Calculated properties

Formula & Symmetry & Case & Method & Remark & Result \\
\hline
H diffusion in bulk Ir & - & - & RPBE+D4 & the same calculation in r2SCAN missed its lab check & energy difference between substitutional H and the most stable state of H there 1.57 eV; energy penalty for interstitial occupancy by H relative to its most stable state there 0.00 eV \\
InGaZnO4 (R3m) with Mn on 11.1% of the Ga sites (1.4×10²¹ cm⁻³) & - & crystal with Ga and Zn in separate layers, periodic array of neutral dopants, at the undoped r2SCAN lattice, no spin-orbit coupling & r2SCAN & not checked against measurements; one dopant per cell can't show mixed charge states & number of free carriers per dopant atom in the host bands 0.00 \\
amorphous 2:1:1 indium-gallium-zinc oxide & - & Zn atom (bonded to 4 O; 3.28 Å from the defect) at interstitial H (charge -1; as H on metal; nearest metals In at 1.8 Å, Ga at 1.9 Å, Ga at 2.7 Å, Ga at 3.2 Å and In at 3.2 Å) & r2SCAN & not checked against measurements; a learned potential made the glass; the structure isn't a minimum in HSE06; usually not the lowest form at this charge; includes a lasting rearrangement of the glass; without the cell's charged background, about 0.2 eV higher per unit of positive charge; with the core hole its sign may differ & ΔE$_{B}$(Zn 1s, initial state) with respect to the pristine-film Zn average 0.26 eV; initial-state Zn 1s core-level binding energy shift relative to the same atom in the defect-free structure -0.30 eV \\
α-Al2O3 & R-3c & Hf on Al's site next to N on O's site, charge -1, spin 1/2, about C1 symmetry, nucleus: O with 3 Al at 1.81 to 1.94 Å and 1 Hf at 2.07 Å, 2.07 Å from the atom with the most spin & r2SCAN on HSE06 geometries & - & ¹⁷O quadrupole coupling constant 2.14 MHz; Voronoi atomic spin population ρ 0.077 electrons \\
amorphous InGaZnO$_{4}$ cooled from the melt at 3 K/ps & - & O atom (bonded to 1 In, 1 Ga and 1 Zn; 3.54 Å from the defect) at interstitial H (charge -1; as H on metal; nearest metals Ga at 1.8 Å, In at 1.9 Å, Ga at 2.6 Å, In at 2.8 Å and Zn at 3.5 Å) & r2SCAN & such values missed their lab check; a learned potential made the glass; usually not the lowest form at this charge; includes a lasting rearrangement of the glass & NQCC C_Q for ¹⁷O 5.24 MHz; asymmetry parameter of the nuclear quadrupole interaction 0.62 \\
CH$_{2}$NH$_{2}$* → CH$_{2}$* + NH$_{2}$* step on the Ni/Si-terminated NiSi(010) slab (bulk axes ordered b < a < c) & - & - & harmonic transition-state theory on optB88-vdW//rev-vdW-DF2 & the same calculation in rev-vdW-DF2 missed its lab check on barriers & log10 k$_{fwd}$ (s⁻¹) at 200 °C 3.1; log10 k$_{fwd}$ (s⁻¹) at 300 °C 5.1; log10 k$_{fwd}$ (s⁻¹) at 400 °C 6.5; log10 of the reverse rate coefficient in s⁻¹ per surface site at 300 °C, for unit coverages of the reacting species -0.3 \\
B1 MgO & - & (B$_{\mathrm{Mg}}$–F$_{\mathrm{O}}$) defect complex, charge -1, spin 1/2, about Cs symmetry, nucleus: Mg with 5 O at 2.02 to 2.42 Å and 1 B at 2.25 Å, 2.25 Å from the atom with the most spin & HSE06 & the isotropic part lacks core polarization & magnesium-25 hyperfine interaction along the principal axis of weakest coupling -47.3 MHz; ²⁵Mg principal hyperfine coupling constant of intermediate magnitude -47.3 MHz; largest-magnitude ²⁵Mg A-tensor eigenvalue -54.5 MHz \\
polar orthorhombic HfO$_{2}$ with Sn substituting for 6.25% of the cations & - & (001) film under 0% biaxial strain, one quasirandom Hf$_{30}$Sn$_{2}$O$_{64}$ supercell, lowest of the unconstrained polarization-reversal paths found, 32 f.u. reversed & r2SCAN+rVV10 & not checked against measurements & ferroelectric switching barrier 39.9 meV per formula unit \\
an O vacancy near the interface of amorphous SiO2 on monolayer MoS2 & - & 3.2 Å into the amorphous SiO2 from interface 1, total charge 0, reaction: Si-Si + H2O → Si-OH + H-Si & RPBE + transition-state theory with a kT/h prefactor & one path at one site in one model; an end point may not be fully relaxed; may include a change elsewhere in the stack; the reactants have a lower arrangement; not checked against measurements & common logarithm of the forward rate coefficient in s⁻¹, with zero-point correction, at 125 °C -1.3; common logarithm of the forward rate coefficient in s⁻¹, with zero-point correction, at 400 °C 4.7 \\
gas-phase dissociative ionization Mn(OH)(acac) + e⁻ → Mn(OH)⁺ + acac + 2 e⁻ & - & acac: acetylacetonato & ωB97M-V//ωB97X-D3(BJ) & not checked against measurements & thermochemical threshold at 0 K 11.85 eV \\
the aqueous cleavage of the Si-N bond of Si(OH)2F-NHSiH3 (a cluster model of silicon nitride) by HF2⁻ with NH4⁺ & - & 3 further explicit waters, etchant at 1 mol/L, its parts already together, associative path & ωB97M-V/SMD//B3LYP-D4 & this method missed its lab check & Gibbs free energy of the reactant complex relative to the separated reactants at 25 °C 18.6 kJ/mol; G(TS1) − G(separated reactants) for Si–F formation at 25 °C 42.2 kJ/mol; G(first intermediate, adduct) − G(separated reactants) at 25 °C 11.0 kJ/mol; G$_{rel}$ of the 2nd TS (H transfer, 25 °C, reference: reactants at infinite separation) 25.2 kJ/mol; Gibbs free energy of the second intermediate (adduct) relative to the separated reactants at 25 °C -5.7 kJ/mol; free energy of the third transition state (Si-N bond breaking) with respect to the isolated reactants at 25 °C 1.1 kJ/mol \\
ferroelectric LiNbO3 & R3c & Cd on Li's site & r2SCAN & - & shortest Cd–O bond length, q = +1 2.15 Å; displacement of Cd from the lattice site in charge state +1 0.25 Å \\
MgAl2O4 spinel & Fd-3m & Sb on Al's site & r2SCAN with HSE06 band edges & a charge may not be stable; an unsure finite-size correction; the host's gap may be too narrow & trap level E$_{t}$ − E$_{v}$ (3−/2−) 6.91 eV; trap depth E$_{c}$ − E$_{t}$ (3−/2−) 0.27 eV; trap level E$_{t}$ − E$_{v}$ (4−/3−) 7.03 eV; trap depth E$_{c}$ − E$_{t}$ (4−/3−) 0.15 eV \\
amorphous 2:1:2 indium-gallium-zinc oxide & - & In atom (neighbours O at 2.16, 2.22, 2.27 and 2.30 Å; nearest metal In at 3.10 Å; 3.08 Å from the defect) with the most spin in its sphere at an O vacancy holding one H (charge 0; as H on metal; the missing O was bonded to 1 In and 3 Zn; nearest metals Zn at 1.8 Å, Zn at 2.3 Å, Zn at 2.3 Å, In at 3.1 Å and Zn at 3.6 Å) & r2SCAN & a learned potential made the glass; this form is never the stable one in HSE06 & atomic s spin population ρ$_{s}$ in the PAW sphere 0.175 electrons; atomic p spin population (PAW sphere) 0.087 electrons; local d spin magnetization in the PAW sphere -0.001 electrons \\
amorphous 1:3:6 indium-gallium-zinc oxide & - & O atom (bonded to 1 Ga and 2 Zn; 3.43 Å from the defect) at interstitial H (charge -1; as H on metal; nearest metals Zn at 1.7 Å, Zn at 1.7 Å, Zn at 3.1 Å, Zn at 3.1 Å and Zn at 3.3 Å) & LAK on r2SCAN geometries & such values missed their lab check; a learned potential made the glass; usually not the lowest form at this charge & NQCC C_Q for ¹⁷O 4.80 MHz \\
monoclinic HfO2 & P21/c & Ca on Hf's site next to S on O's site, charge +2, at a 3-fold site of O, C1 symmetry, atom: the defect's S, with 2 O, 4 Hf and 1 Ca as neighbours & RPBE at r2SCAN's lattice & - & largest wavenumber from the one-atom partial Hessian (rest of the lattice frozen) 522 cm⁻¹ \\
decomposition of MoOBr* into MoBr* and O* over the Mo/Si-terminated (110) facet of MoSi$_{2}$ in its tetragonal phase & - & - & harmonic transition-state theory on rev-vdW-DF2 & this method missed its lab check on barriers; the saddle has no imaginary mode on a rigid slab & log10 k$_{fwd}$ (s⁻¹) at 200 °C -0.7; log10 k$_{fwd}$ (s⁻¹) at 300 °C 1.6; log10 k$_{fwd}$ (s⁻¹) at 400 °C 3.3; log10 of the reverse rate coefficient in s⁻¹ per surface site at 300 °C, for unit coverages of the reacting species 8.3 \\
cubic Al & Fm-3m & substitutional Pd on the Al site at the 1/2⟨110⟩ 60° dislocation, b = 1/2⟨110⟩, line direction ⟨110⟩, slip plane (111), defect spacing of 8.5 Å along the line & RPBE on PBEsol geometries & the same calculation in r2SCAN missed its lab check & E$_{b}$ to the dislocation, positive if attractive 0.16 eV \\
HfSiO4 & I41/amd & Sn on Hf's site, charge +1, spin 1/2, about C1 symmetry & HSE06 & - & N↑ − N↓ summed over all Hf atoms -0.02 electrons; N↑ − N↓ summed over all O atoms 1.03 electrons; N↑ − N↓ summed over all Si atoms -0.01 electrons; N↑ − N↓ summed over all Sn atoms 0.00 electrons \\
the reaction Co(iPr-amd)2(g) + 9/10 (CH3)3CNH2(g) → Co(s) + 9/10 CH3C(CH2)NH2(g) + 39/10 CH3CH2CH3(g) + 6/5 CHCNH2(g) + 14/5 HCN(g) & - & iPr-amd: N,N'-diisopropylacetamidinate & ωB97M(2) with measured sublimation enthalpies & the same calculation in ωB97M-V missed its lab check & ΔH_298K for the reaction 5.35 eV \\
bare InP(110) surface & - & etch step *InCl2 + Cl2(g) → *InCl2-Cl + Cl (on 1 P), where Cl is shared with In (Cl2 splitting its Cl-Cl bond; once the site has reacted with 2 Cl2), simulation cell with a 1.47 nm² cross-section parallel to the surface & rev-vdW-DF2//r2SCAN+rVV10 & not checked against measurements; a barrierless path may exist; a higher saddle may lie on the way; a lower path may exist; the reference surface relaxed to a lower form; the saddle covers only a later part of the step; the saddle covers only part of the step & E$_{b}$,rev 0.15 eV \\
A-La$_{2}$O$_{3}$ & - & (Hf$_{\mathrm{La}}$–Y$_{\mathrm{La}}$) defect complex, charge 0, spin 1/2, about C1 symmetry, nucleus: Hf with 6 O at 2.10 to 2.16 Å, part of the defect, 3.78 Å from the atom with the most spin & DD-PBE0 on HSE06 geometries & the isotropic part lacks core polarization & ¹⁷⁷Hf Fermi contact hyperfine interaction 14.4 MHz; dipolar ¹⁷⁷Hf hyperfine coupling constant T (A∥ = a$_{iso}$ + 2T) 0.27 MHz \\
Ta2N & P-31m & dissolved Be, rich limits set by the pure elements or spontaneous vacancies, ignoring other compounds & PBEsol on r2SCAN geometries & not checked against measurements & activation energy for interstitial diffusion at equilibrium under Ta-rich conditions, referenced to the most stable site 3.62 eV; activation energy for interstitial diffusion at equilibrium under N-rich conditions, referenced to the most stable site 3.85 eV \\
wurtzite GaN & P63mc & As on N's site next to Li on Ga's site, in its lowest form at each charge & HSEsol & its two charges lie on unlike sites or axes; not checked against measurements & trap level E$_{t}$ − E$_{v}$ (−/0) 1.47 eV; dε(0/-1)/dP, referenced to the VBM 26 meV/GPa; pressure coefficient of the energy separation from the (0/-1) level up to the CBM 10 meV/GPa \\